First-principles data

RbNbS₃(110) (Cmc2₁, orthorhombic), d_slab = 12.2 Å by DFT (r2SCAN) → ionization potential 4.76 eV
ordered Cd₀.₅Hg₀.₅Te(001) (Pnma, orthorhombic), d_slab = 12.0 Å by HSE12s → ionization potential 5.12 eV
ordered Zr₀.₇₅Ti₀.₂₅S₂ (R-3m, rhombohedral), two-dimensional (2D) nanosheet, 3-layer by HSE06+D3 → ionization potential 6.88 eV
MgAgInSe₃(010) (Cm, monoclinic), d_slab = 4.2 Å by hybrid DFT (HSE06) → ionization potential 6.31 eV
GaAl₄N₂As₃(11-20) (R3m, rhombohedral), d_slab = 5.5 Å by HISS (remark: doubtful: the cells may differ in a second way, such as a distortion that only some of them made, so their differences needn't come from the stated change) → ionization potential 5.81 eV
CsLi₂Sb(100) (Pmmn, orthorhombic), d_slab = 14.3 Å by DFT (LDA) → ionization potential 3.15 eV
Ag2S (P212121), (100) surface, 8.8 Å film by r²SCAN+D3(BJ) → ionization potential 5.65 eV
CoFCl (P2₁/m, monoclinic), two-dimensional (2D) nanosheet, layer number N = 1 by sX-LDA → ionization potential 8.60 eV
Eu₂O₂S(10-11) (P-3m1, trigonal), d_slab = 5.9 Å by HISS → ionization potential 2.38 eV
ZnO (zinc(II) oxide) (Pnma, orthorhombic), (001) face, d_slab = 13.0 Å by hybrid DFT (HSE06) → ionization potential 6.16 eV [experiment: ZnO (P63mc): ionisation energy 7.3 eV (n-type, photoelectric emission)]
Hf3Se4Te2 (C2/m), sheet, 1 layer by HSE06+D3 → ionization potential 5.35 eV
LiMnIrO₆(11-20) (P312, trigonal), d_slab = 7.5 Å by DFT (r2SCAN) (remark: doubtful) → ionization potential 6.81 eV
VO₂ (vanadium dioxide) (Cmcm, orthorhombic), (010) face, d_slab = 10.4 Å by hybrid DFT (HSE06) → ionization potential 3.93 eV
wolframite-type indium vanadate(001) (P2/c, monoclinic), d_slab = 9.8 Å by N12 → ionization potential 6.73 eV
CaZnSbH(11-20) (R-3m, rhombohedral), d_slab = 4.3 Å by hybrid DFT (HSE06) → ionization potential 5.20 eV
MoSi₂O₆(001) (C2/c, monoclinic), d_slab = 4.9 Å by DFT-PBEsol → ionization potential 4.60 eV